First-principles data

* the aqueous cleavage of the Si-Si bond of SiH(SiH3)(OH)-SiH3 (a cluster model of silicon) by HF2⁻ with NH4⁺, 3 further explicit waters, etchant at 1 mol/L, its parts already together, associative path: ωB97M-V/SMD//B3LYP-D4 (remark: this method missed its lab check) ΔG‡ component at 25 °C from the electronic energy in vacuum 78.9 kJ mol⁻¹, solvation part of ΔG_act (continuum model, T = 25 °C) -55.9 kJ mol⁻¹, ΔZPE term of the free-energy barrier ΔG‡ at 25 °C 4.5 kJ mol⁻¹, thermal enthalpy component of the free energy barrier at 25 °C 0.4 kJ mol⁻¹, entropic contribution (−TΔS‡) to the Gibbs free energy of activation at 25 °C 48.2 kJ mol⁻¹
* attack of aqueous HF2⁻, accompanied by NH4⁺, that breaks the Ge–Ge bond of the Ge cluster model Ge(OH)3-GeH3, 1 M pre-complexed etchant, +3 explicit H2O, associative route: ωB97M-V/SMD//B3LYP-D4 (remark: this method missed its lab check; ωB97M-V's barriers for Ge and SiGe are far above those from measured etch rates) ΔG‡ component at 25 °C from the electronic energy in vacuum 73.1 kJ mol⁻¹, solvation part of ΔG_act (continuum model, T = 25 °C) 25.1 kJ mol⁻¹, ΔZPE term of the free-energy barrier ΔG‡ at 25 °C -4.3 kJ mol⁻¹, thermal enthalpy component of the free energy barrier at 25 °C -2.0 kJ mol⁻¹, entropic contribution (−TΔS‡) to the Gibbs free energy of activation at 25 °C 56.3 kJ mol⁻¹
* aqueous cleavage of the Si-P bond in SiH2(OH)-PH2 (cluster model of phosphorus-doped silicon) by NH2O⁻, 3 extra explicit H2O, [etchant] = 1 M, associative pathway: ωB97M-V/SMD//B3LYP-D4 (remark: this method missed its lab check) ΔG‡ component at 25 °C from the electronic energy in vacuum 25.5 kJ mol⁻¹, solvation part of ΔG_act (continuum model, T = 25 °C) 6.5 kJ mol⁻¹, ΔZPE term of the free-energy barrier ΔG‡ at 25 °C -2.6 kJ mol⁻¹, thermal enthalpy component of the free energy barrier at 25 °C -3.3 kJ mol⁻¹, entropic contribution (−TΔS‡) to the Gibbs free energy of activation at 25 °C 7.6 kJ mol⁻¹
* Si–Br bond scission by OH⁻(aq) in the Si(SiH3)3–Br cluster representing a halogen-etched Si surface, reactants plus 6 explicit H2O, etchant conc. 1 M, direct non-adduct route: ωB97M-V/SMD//B3LYP-D4 (remark: this method missed its lab check; rough, as its top isn't a saddle) ΔG‡ component at 25 °C from the electronic energy in vacuum -58.3 kJ mol⁻¹, solvation part of ΔG_act (continuum model, T = 25 °C) 34.3 kJ mol⁻¹, ΔZPE term of the free-energy barrier ΔG‡ at 25 °C 4.2 kJ mol⁻¹, thermal enthalpy component of the free energy barrier at 25 °C 2.7 kJ mol⁻¹, entropic contribution (−TΔS‡) to the Gibbs free energy of activation at 25 °C 46.8 kJ mol⁻¹
* Hf-O bond-breaking step in the wet etch of Hf(OSiH3)2(OH)-OSiH3 (cluster model of Hf silicate) by aqueous HF with H3O⁺, with 3 extra waters treated explicitly, 1 mol L⁻¹ preassembled etchant, metal first coordinates the incoming group: ωB97M-V/SMD//B3LYP-D4 (remark: this method missed its lab check; the metal has fewer neighbors than in many solids, so may react far more easily than its film; the metal may hold too few waters; ωB97M-V's barriers on metals are below measured ones; forms with a further bridge, which can be much lower, were left out) ΔG‡ component at 25 °C from the electronic energy in vacuum 22.0 kJ mol⁻¹, solvation part of ΔG_act (continuum model, T = 25 °C) -3.8 kJ mol⁻¹, ΔZPE term of the free-energy barrier ΔG‡ at 25 °C 4.3 kJ mol⁻¹, thermal enthalpy component of the free energy barrier at 25 °C -2.9 kJ mol⁻¹, entropic contribution (−TΔS‡) to the Gibbs free energy of activation at 25 °C 9.5 kJ mol⁻¹
* Sc-N bond breaking by HCl(aq) in ScN modeled as a ScCl2(H2O)-NHSc(OH)2(H2O) cluster, with 3 extra waters treated explicitly, 1 mol L⁻¹ preassembled etchant, metal first coordinates the incoming group: ωB97M-V/SMD//B3LYP-D4 (remark: this method missed its lab check; the metal has fewer neighbors than in many solids, so may react far more easily than its film; the metal may hold too few waters; ωB97M-V's barriers on metals are below measured ones; forms with a further bridge, which can be much lower, were left out) ΔG‡ component at 25 °C from the electronic energy in vacuum 5.3 kJ mol⁻¹, solvation part of ΔG_act (continuum model, T = 25 °C) 73.1 kJ mol⁻¹, ΔZPE term of the free-energy barrier ΔG‡ at 25 °C -9.9 kJ mol⁻¹, thermal enthalpy component of the free energy barrier at 25 °C -2.6 kJ mol⁻¹, entropic contribution (−TΔS‡) to the Gibbs free energy of activation at 25 °C 5.6 kJ mol⁻¹
* reaction of aqueous OH⁻ and N(CH3)4⁺ with SiH2(SiH3)-H that breaks its Si-H bond (a cluster representing silicon), 1 M pre-complexed etchant, +3 explicit H2O, associative route: ωB97M-V/SMD//B3LYP-D4 (remark: this method missed its lab check) ΔG‡ component at 25 °C from the electronic energy in vacuum -21.6 kJ mol⁻¹, solvation part of ΔG_act (continuum model, T = 25 °C) 40.1 kJ mol⁻¹, ΔZPE term of the free-energy barrier ΔG‡ at 25 °C -3.4 kJ mol⁻¹, thermal enthalpy component of the free energy barrier at 25 °C 0.3 kJ mol⁻¹, entropic contribution (−TΔS‡) to the Gibbs free energy of activation at 25 °C 48.7 kJ mol⁻¹
* the aqueous cleavage of the Si-N bond of SiF2-NH in the ring SiF2NH(SiH2NH)3 (a cluster model of silicon nitride) by water, 3 further explicit waters, in pure water, associative path: ωB97M-V/SMD//B3LYP-D4 (remark: this method missed its lab check; ωB97M-V's Si-N barriers are far below those from measured etch rates) ΔG‡ component at 25 °C from the electronic energy in vacuum -0.3 kJ mol⁻¹, solvation part of ΔG_act (continuum model, T = 25 °C) -15.4 kJ mol⁻¹, ΔZPE term of the free-energy barrier ΔG‡ at 25 °C 8.1 kJ mol⁻¹, thermal enthalpy component of the free energy barrier at 25 °C -0.1 kJ mol⁻¹, entropic contribution (−TΔS‡) to the Gibbs free energy of activation at 25 °C 46.5 kJ mol⁻¹
* aqueous cleavage of the Si-O bond of SiF-O at a corner of the prism Si6O9, on the edge between its two triangles, whose other corners bear H (a cluster model of SiO2) by water, model with 3 extra explicit waters, reacting associatively in pure water: ωB97M-V/SMD//B3LYP-D4 (remark: this method missed its lab check) ΔG‡ component at 25 °C from the electronic energy in vacuum 21.2 kJ mol⁻¹, solvation part of ΔG_act (continuum model, T = 25 °C) -9.2 kJ mol⁻¹, ΔZPE term of the free-energy barrier ΔG‡ at 25 °C -0.2 kJ mol⁻¹, thermal enthalpy component of the free energy barrier at 25 °C -1.6 kJ mol⁻¹, entropic contribution (−TΔS‡) to the Gibbs free energy of activation at 25 °C 49.8 kJ mol⁻¹
* GeH(OH)2-GeH3 as a germanium cluster model, Ge-Ge bond oxidized by H2O2(aq) with HF(aq), nonconcerted oxidation, 3 additional explicit H₂O, 1 M preformed etchant complex: ωB97M-V/SMD//B3LYP-D4 (remark: this method missed its lab check; ωB97M-V's barriers for Ge and SiGe are far above those from measured etch rates) ΔG‡ component at 25 °C from the electronic energy in vacuum 21.6 kJ mol⁻¹, solvation part of ΔG_act (continuum model, T = 25 °C) 40.1 kJ mol⁻¹, ΔZPE term of the free-energy barrier ΔG‡ at 25 °C 2.9 kJ mol⁻¹, thermal enthalpy component of the free energy barrier at 25 °C 2.4 kJ mol⁻¹, entropic contribution (−TΔS‡) to the Gibbs free energy of activation at 25 °C 49.1 kJ mol⁻¹
* nucleophilic cleavage of the Si–O bond of SiF3–OAl(OH)2(H2O), a molecular model of aluminum silicate, by the F⁻ ion in water, 3 extra explicit H2O, [etchant] = 1 M, associative pathway: ωB97M-V/SMD//B3LYP-D4 (remark: this method missed its lab check; the metal has fewer neighbors than in many solids, so may react far more easily than its film; the metal may hold too few waters; forms with a further bridge, which can be much lower, were left out) ΔG‡ component at 25 °C from the electronic energy in vacuum 1.8 kJ mol⁻¹, solvation part of ΔG_act (continuum model, T = 25 °C) 31.9 kJ mol⁻¹, ΔZPE term of the free-energy barrier ΔG‡ at 25 °C -1.6 kJ mol⁻¹, thermal enthalpy component of the free energy barrier at 25 °C -0.2 kJ mol⁻¹, entropic contribution (−TΔS‡) to the Gibbs free energy of activation at 25 °C -1.3 kJ mol⁻¹
* the aqueous oxidation of the Si-Si bond of SiHF-Si on an edge of a ten-atom cage cut from silicon and capped with H, as on a (100) face (a cluster model of silicon) by H2O2 with F⁻, 3 further explicit waters, etchant at 1 mol/L, its parts already together, multistep oxidation: ωB97M-V/SMD//B3LYP-D4 (remark: this method missed its lab check; B3LYP-D4 and ωB97M-V disagree, so the saddle may be misplaced) ΔG‡ component at 25 °C from the electronic energy in vacuum 74.5 kJ mol⁻¹, solvation part of ΔG_act (continuum model, T = 25 °C) 6.7 kJ mol⁻¹, ΔZPE term of the free-energy barrier ΔG‡ at 25 °C -11.2 kJ mol⁻¹, thermal enthalpy component of the free energy barrier at 25 °C -0.9 kJ mol⁻¹, entropic contribution (−TΔS‡) to the Gibbs free energy of activation at 25 °C 0.8 kJ mol⁻¹
* aqueous SiF3-OSi(OH)3 + OH⁻ reaction (Si–O cleavage, SiO2 cluster model), 6 extra explicit H2O, [etchant] = 1 M, associative pathway: ωB97M-V/SMD//B3LYP-D4 (remark: this method missed its lab check) ΔG‡ component at 25 °C from the electronic energy in vacuum 118.7 kJ mol⁻¹, solvation part of ΔG_act (continuum model, T = 25 °C) -62.6 kJ mol⁻¹, ΔZPE term of the free-energy barrier ΔG‡ at 25 °C -4.5 kJ mol⁻¹, thermal enthalpy component of the free energy barrier at 25 °C -4.1 kJ mol⁻¹, entropic contribution (−TΔS‡) to the Gibbs free energy of activation at 25 °C 9.6 kJ mol⁻¹
* the aqueous cleavage of the Si-O bond of Si(CH3)2(OH)-OSi(OH)3 (a cluster model of a low-k organosilicate) by F⁻, 3 further explicit waters, etchant at 1 mol/L, associative path: ωB97M-V/SMD//B3LYP-D4 (remark: this method missed its lab check) ΔG‡ component at 25 °C from the electronic energy in vacuum -99.8 kJ mol⁻¹, solvation part of ΔG_act (continuum model, T = 25 °C) 83.6 kJ mol⁻¹, ΔZPE term of the free-energy barrier ΔG‡ at 25 °C 20.5 kJ mol⁻¹, thermal enthalpy component of the free energy barrier at 25 °C -7.5 kJ mol⁻¹, entropic contribution (−TΔS‡) to the Gibbs free energy of activation at 25 °C 73.3 kJ mol⁻¹
* NH3-assisted hydrolysis of the Ge–H bond in GeH3-H in aqueous solution, reactants plus 3 explicit H2O, etchant conc. 1 M, direct non-adduct route: ωB97M-V/SMD//B3LYP-D4 (remark: this method missed its lab check; ωB97M-V's barriers for Ge and SiGe are far above those from measured etch rates) ΔG‡ component at 25 °C from the electronic energy in vacuum 162.8 kJ mol⁻¹, solvation part of ΔG_act (continuum model, T = 25 °C) -46.5 kJ mol⁻¹, ΔZPE term of the free-energy barrier ΔG‡ at 25 °C -4.0 kJ mol⁻¹, thermal enthalpy component of the free energy barrier at 25 °C -0.6 kJ mol⁻¹, entropic contribution (−TΔS‡) to the Gibbs free energy of activation at 25 °C 39.3 kJ mol⁻¹
* rupture of the Ti–N bond of TiF3-NH2 (a molecular model of the oxidised surface of titanium nitride) by the OH⁻ anion in water, reactants plus 3 explicit H2O, etchant conc. 1 M, hydrolysis route: ωB97M-V/SMD//B3LYP-D4 (remark: this method missed its lab check; the metal has fewer neighbors than in many solids, so may react far more easily than its film; the metal may hold too few waters; ωB97M-V's barriers on metals are below measured ones) ΔG‡ component at 25 °C from the electronic energy in vacuum 57.9 kJ mol⁻¹, solvation part of ΔG_act (continuum model, T = 25 °C) -26.3 kJ mol⁻¹, ΔZPE term of the free-energy barrier ΔG‡ at 25 °C -4.1 kJ mol⁻¹, thermal enthalpy component of the free energy barrier at 25 °C -1.1 kJ mol⁻¹, entropic contribution (−TΔS‡) to the Gibbs free energy of activation at 25 °C 2.7 kJ mol⁻¹
* aq. HO2⁻ oxidation of Ge(SiH3)(OH)2-SiH3 (Ge-Si bond, cluster model for SiGe), stepwise oxidative pathway, 1 M etchant, 2 added explicit waters: ωB97M-V/SMD//B3LYP-D4 (remark: this method missed its lab check; ωB97M-V's barriers for Ge and SiGe are far above those from measured etch rates) ΔG‡ component at 25 °C from the electronic energy in vacuum 70.9 kJ mol⁻¹, solvation part of ΔG_act (continuum model, T = 25 °C) -2.8 kJ mol⁻¹, ΔZPE term of the free-energy barrier ΔG‡ at 25 °C -7.8 kJ mol⁻¹, thermal enthalpy component of the free energy barrier at 25 °C 2.3 kJ mol⁻¹, entropic contribution (−TΔS‡) to the Gibbs free energy of activation at 25 °C -3.7 kJ mol⁻¹
* aqueous Si(OH)F2-OSiH3 + OH⁻ reaction (Si–O cleavage, SiO2 cluster model), 6 extra explicit H2O, [etchant] = 1 M, associative pathway: ωB97M-V/SMD//B3LYP-D4 (remark: this method missed its lab check) ΔG‡ component at 25 °C from the electronic energy in vacuum 23.0 kJ mol⁻¹, solvation part of ΔG_act (continuum model, T = 25 °C) 45.0 kJ mol⁻¹, ΔZPE term of the free-energy barrier ΔG‡ at 25 °C -5.6 kJ mol⁻¹, thermal enthalpy component of the free energy barrier at 25 °C -3.1 kJ mol⁻¹, entropic contribution (−TΔS‡) to the Gibbs free energy of activation at 25 °C 5.8 kJ mol⁻¹
* aqueous-phase Ga–O bond scission in the Ga2O3 cluster model Ga(OH)2(H2O)-OGa(OH)2(H2O) by CH3COOH, microsolvated by 3 extra waters, 1 mol/L etchant, metal binds the entering ligand first: ωB97M-V/SMD//B3LYP-D4 (remark: this method missed its lab check; the metal has fewer neighbors than in many solids, so may react far more easily than its film; the metal may hold too few waters; ωB97M-V's barriers on metals are below measured ones; forms with a further bridge, which can be much lower, were left out) ΔG‡ component at 25 °C from the electronic energy in vacuum 62.3 kJ mol⁻¹, solvation part of ΔG_act (continuum model, T = 25 °C) -0.7 kJ mol⁻¹, ΔZPE term of the free-energy barrier ΔG‡ at 25 °C -8.8 kJ mol⁻¹, thermal enthalpy component of the free energy barrier at 25 °C -1.9 kJ mol⁻¹, entropic contribution (−TΔS‡) to the Gibbs free energy of activation at 25 °C 3.4 kJ mol⁻¹
* aqueous oxidation of the Si-B bond of SiF3-BH3⁻ (a cluster model of boron-doped silicon) by peracetic acid, stepwise oxidative pathway, 1 M etchant, 3 added explicit waters: ωB97M-V/SMD//B3LYP-D4 (remark: this method missed its lab check) ΔG‡ component at 25 °C from the electronic energy in vacuum 83.1 kJ mol⁻¹, solvation part of ΔG_act (continuum model, T = 25 °C) -25.1 kJ mol⁻¹, ΔZPE term of the free-energy barrier ΔG‡ at 25 °C 2.9 kJ mol⁻¹, thermal enthalpy component of the free energy barrier at 25 °C -2.4 kJ mol⁻¹, entropic contribution (−TΔS‡) to the Gibbs free energy of activation at 25 °C 57.9 kJ mol⁻¹
* aqueous Ga-N scission with F⁻ as the etching species (GaCl2(H2O)-NHGa(OH)2(H2O) cluster for GaN), microsolvated by 3 extra waters, 1 mol/L etchant, metal binds the entering ligand first: ωB97M-V/SMD//B3LYP-D4 (remark: this method missed its lab check; the metal has fewer neighbors than in many solids, so may react far more easily than its film; the metal may hold too few waters; ωB97M-V's barriers on metals are below measured ones; forms with a further bridge, which can be much lower, were left out) ΔG‡ component at 25 °C from the electronic energy in vacuum 31.3 kJ mol⁻¹, solvation part of ΔG_act (continuum model, T = 25 °C) 27.5 kJ mol⁻¹, ΔZPE term of the free-energy barrier ΔG‡ at 25 °C -5.8 kJ mol⁻¹, thermal enthalpy component of the free energy barrier at 25 °C -2.0 kJ mol⁻¹, entropic contribution (−TΔS‡) to the Gibbs free energy of activation at 25 °C 3.6 kJ mol⁻¹
* rupture of the In–O linkage in [In(OH)3-OSi(OH)3]⁻, a cluster model of indium silicate, on reaction with HF2⁻ under aqueous conditions, microsolvated by 3 extra waters, 1 mol/L etchant, metal binds the entering ligand first: ωB97M-V/SMD//B3LYP-D4 (remark: this method missed its lab check; continuum solvation is poor at so high a charge; the metal has fewer neighbors than in many solids, so may react far more easily than its film; the metal may hold too few waters; ωB97M-V's barriers on metals are below measured ones; forms with a further bridge, which can be much lower, were left out) ΔG‡ component at 25 °C from the electronic energy in vacuum 8.7 kJ mol⁻¹, solvation part of ΔG_act (continuum model, T = 25 °C) 35.2 kJ mol⁻¹, ΔZPE term of the free-energy barrier ΔG‡ at 25 °C -20.4 kJ mol⁻¹, thermal enthalpy component of the free energy barrier at 25 °C -1.9 kJ mol⁻¹, entropic contribution (−TΔS‡) to the Gibbs free energy of activation at 25 °C 3.1 kJ mol⁻¹
* the aqueous cleavage of the Si-Si bond of Si(NH2)3-SiH3 (a cluster model of silicon-rich nitride) by F⁻, 3 further explicit waters, etchant at 1 mol/L, associative path: ωB97M-V/SMD//B3LYP-D4 (remark: this method missed its lab check) ΔG‡ component at 25 °C from the electronic energy in vacuum -70.2 kJ mol⁻¹, solvation part of ΔG_act (continuum model, T = 25 °C) 52.6 kJ mol⁻¹, ΔZPE term of the free-energy barrier ΔG‡ at 25 °C 16.0 kJ mol⁻¹, thermal enthalpy component of the free energy barrier at 25 °C -5.9 kJ mol⁻¹, entropic contribution (−TΔS‡) to the Gibbs free energy of activation at 25 °C 67.0 kJ mol⁻¹
* H3O⁺-assisted cleavage of the Sn–O bond by HF in water for the Sn(OH)-OSnOH cluster model of SnO, with 3 extra waters treated explicitly, 1 mol L⁻¹ preassembled etchant, metal first coordinates the incoming group: ωB97M-V/SMD//B3LYP-D4 (remark: this method missed its lab check; rough, as its top isn't a saddle; the metal has fewer neighbors than in many solids, so may react far more easily than its film; the metal may hold too few waters; ωB97M-V's barriers on metals are below measured ones; forms with a further bridge, which can be much lower, were left out) ΔG‡ component at 25 °C from the electronic energy in vacuum 59.4 kJ mol⁻¹, solvation part of ΔG_act (continuum model, T = 25 °C) -18.7 kJ mol⁻¹, ΔZPE term of the free-energy barrier ΔG‡ at 25 °C -3.2 kJ mol⁻¹, thermal enthalpy component of the free energy barrier at 25 °C -0.4 kJ mol⁻¹, entropic contribution (−TΔS‡) to the Gibbs free energy of activation at 25 °C 0.2 kJ mol⁻¹